Simulation summary

Fe2IrSi (P4/nmm), transition: Curie / PBE linear response, Monte Carlo / linear-response Curie temperature TC 1121 K